Simulation summary

1. the reaction CF3C(O)CC(CF3)O* → CF2C(O)CC(CF3)O* + F* on Ir(211): rev-vdW-DF2 (remark: this method missed its lab check) forward activation barrier from the adsorbed reactant 0.87 eV
2. the reaction MoO((CH3)3CN)* → Mo((CH3)3CN)* + O* on Mo(321): r²SCAN+rVV10//rev-vdW-DF2 (remark: the same calculation in rev-vdW-DF2 missed its lab check) forward activation barrier from the adsorbed reactant 0.96 eV
3. the reaction CH2* → CH* + H* on Ru/Si-terminated CsCl-type RuSi(110): RPBE//rev-vdW-DF2 forward activation barrier from the adsorbed reactant 0.28 eV
4. dissociation of adsorbed RuCl(CO) into adsorbed RuCl and CO on Al-terminated RuAl(100) with 5.6 preadsorbed I atoms per nm², surface cell area 1.07 nm²: rev-vdW-DF2 (remark: this method missed its lab check on clean surfaces' barriers; the barrier may be too high, as the path starts above the reactants' lowest state; the saddle has no imaginary mode on a rigid slab; the surface itself rearranges) forward activation barrier from the adsorbed reactant 1.73 eV, change in transition-state energy from the clean surface, with both energies relative to the gas 0.96 eV
5. SiHCH<sub>3</sub>(ads) → CH<sub>3</sub>(ads) + SiH(ads) on TaSi<sub>2</sub>(10-12) with Si termination: optB88-vdW//rev-vdW-DF2 (remark: the same calculation in rev-vdW-DF2 missed its lab check; the surface itself rearranges) forward activation barrier from the adsorbed reactant 1.36 eV
6. reaction cyclo[CH2CH2CH2CHCH2CH2CHCH]* → cod* + H* on Al/Ir-terminated IrAl(110), cod: 1,5-cyclooctadiene: rev-vdW-DF2 (remark: this method missed its lab check; the barrier may be too low, as DFT didn't follow the whole path) forward activation barrier from the adsorbed reactant 0.66 eV
7. bromine transfer from adsorbed Al(CH<sub>3</sub>CH(CH<sub>2</sub>)CH<sub>3</sub>)Br to the Al-terminated Al<sub>3</sub>Ta(110) surface leaving adsorbed Al(CH<sub>3</sub>CH(CH<sub>2</sub>)CH<sub>3</sub>): RPBE//rev-vdW-DF2 forward activation barrier from the adsorbed reactant 0.33 eV
8. reaction Zn(N(CH3)2)(C2H5)* → Zn(N(CH3)2)* + C2H5* on W(110): optB88-vdW//rev-vdW-DF2 (remark: the same calculation in rev-vdW-DF2 missed its lab check) forward activation barrier from the adsorbed reactant 0.38 eV, apparent activation barrier, referenced to the gas-phase reactant -2.44 eV